* Cl-modified (100) Si (2×1 reconstruction, starting termination of 1 OH + 1 H per dimer, OH on one side of the row only, 0.8 Cl-for-OH substitutions per nm²), recoil ejection of Cl from the surface, kick along the outward normal to the Cl atom, which has 1 Cl-Si bond to the surface and lies 0.14 Å below the highest atom, 1.18 nm² cell at 0 K, one trajectory after a recoil of 4.953 eV: r2SCAN molecular dynamics potential energy gain after 10.3 fs 0.84 eV, potential energy gain after 22.3 fs 1.94 eV, potential energy gain after 35.8 fs 2.82 eV, potential energy gain after 53.8 fs 3.60 eV, potential energy gain after 74.8 fs 3.88 eV